Q: What does HSE06 give for alpha-B₆O?
A: The computed direct gap Eg^dir is 2.80 eV.

Q: What does HSE06 give for B₂Ga₂O₅ in C2/c?
A: The computed direct gap Eg^dir is 5.40 eV, the computed band gap including spin-orbit coupling is 5.21 eV, the mass per unit volume is 3.24 g cm⁻³ and the energy above the lowest-energy combination of other phases is 38 meV/atom.

Task: estimate the HSE06 result for S₈V₅ in C2/m.
Answer: computed direct gap Eg^dir 1.10 eV

Q: What does HSE06 give for B₂N₃Si in P6̄?
A: The computed direct gap Eg^dir is 2.75 eV.